Computed values

We ran DFT-PBEsol on BaMgCu2(11-20) in P63/mmc, #194 (9.0 Å film) and found that its electron work function is 3.0 eV.

When a (010)-cut slab of TiW2NbO8 (about 10 Å thick (on the ordered crystal's own axes)) is calculated with DFT-PBEsol, the electron work function is 4.9 eV.

We ran HSE12s on MgAg8Sn2(110) in C2/m, #12 (3.9 Å film) and found that its electron work function is 4.4 eV.

We ran r²SCAN+rVV10 on a Ga-on-Si substitution in a sheet of SiS2 (silicon(IV) sulfide) (4.17% Ga) and found that its electron work function is 6.7 eV.

We ran DFT-PBEsol on IrRh2NiAl4(10-10) in R-3m, #166 (4.8 Å film) and found that its electron work function is 4.7 eV.

When V11Co(001) in Immm, #71 (6.1 Å film) is calculated with DFT-r2SCAN, the electron work function is 4.8 eV.

When Sc2TiNbGe2(001) in P-4m2, #115 (7.3 Å film) is calculated with DFT-r2SCAN, the electron work function is 2.7 eV.

When Sc4InGeC2(11-20) in P-6m2, #187 (4.9 Å film) is calculated with DFT-HSE06, the electron work function is 3.1 eV.

We ran DFT (LDA) on Hf2PdCu2(100) in P4/mbm, #127 (13.6 Å film) and found that its electron work function is 4.0 eV.

We ran optB88-vdW on a (110)-cut slab of MgAuIn (about 9 Å thick) and found that its electron work function is 4.3 eV.

We ran DFT-r2SCAN on the (100) surface of Pd3Se2 in Cmcm (7.1 Å film) and found that its electron work function is 5.0 eV.

When Ti3MoGa2(110) in P4/mmm, #123 (9.0 Å film) is calculated with HSEsol, the electron work function is 4.7 eV.

When Ti2CuH2(100) in I4/mmm, #139 (6.2 Å film) is calculated with r²SCAN+rVV10, the electron work function is 4.0 eV.

We ran DFT-r2SCAN on the (11-20) surface of SrPdSb in P-6m2 (4.5 Å film) and found that its electron work function is 4.1 eV.

When AgCu2Zn3(110) in P4/mmm, #123 (6.0 Å film) is calculated with DFT-r2SCAN, the electron work function is 4.6 eV.

We ran r²SCAN+rVV10 on IrNiCu2(110) in P4mm, #99 (7.4 Å film) and found that its electron work function is 5.0 eV.

We ran DFT-PBEsol on La2Fe3(10-10) in P-3m1, #164 (10.5 Å film) and found that its electron work function is 3.1 eV.

We ran v2-sregTM on a free-standing 2D crystal of NbAsSe5 in P21/m, #11 (2 layers) and found that its electron work function is 4.8 eV.

We ran DFT-PBEsol on Hf2Pd3In(10-10) in P-3m1, #164 (8.0 Å film) and found that its electron work function is 4.2 eV.

We ran DFT-PBEsol on the (110) surface of Hf2Nb2CN3 in P2/m (13.3 Å film) and found that its electron work function is 3.6 eV.

We ran SG4 on Mg4IrPtAl2(11-20) in P-6m2, #187 (10.8 Å film) and found that its electron work function is 4.1 eV.

When the (100) surface of Ba4LaO5 in I4 (17.1 Å film) is calculated with DFT-PBEsol, the electron work function is 2.4 eV.

We ran DFT-r2SCAN on V4MnAl(110) in P4/mmm, #123 (4.2 Å film) and found that its electron work function is 4.6 eV.

When a (110)-cut slab of Hf3Nb2C3N2 (about 9 Å thick (on the ordered crystal's own axes)) is calculated with DFT-PBEsol, the electron work function is 3.1 eV.

When AgAsS(001) in Pnma, #62 (11.8 Å film) is calculated with DFT-r2SCAN, the electron work function is 4.8 eV.

When the (110) surface of Hf3Ru2Ni in P4/mmm (6.8 Å film) is calculated with optPBE-vdW, the electron work function is 4.4 eV.

We ran DFT (LDA) on WCr(001) in P4/nmm, #129 (18.0 Å film) and found that its electron work function is 4.6 eV.

When a free-standing 2D crystal of TiMoReS6 is calculated with DFT (LDA), the electron work function is 5.7 eV.

When Ba2Y2Ge2O(100) in I4/mmm, #139 (11.6 Å film) is calculated with DFT-HSE06, the electron work function is 2.9 eV.

When the (001) surface of ZrAg4 in Immm (14.5 Å film) is calculated with DFT-r2SCAN, the electron work function is 3.4 eV.

When Ba2In2Bi2P(010) in C2/m, #12 (10.8 Å film) is calculated with DFT-PBEsol, the electron work function is 3.5 eV.

We ran AM05 on La3In2Ge(10-10) in P-3m1, #164 (4.7 Å film) and found that its electron work function is 2.7 eV.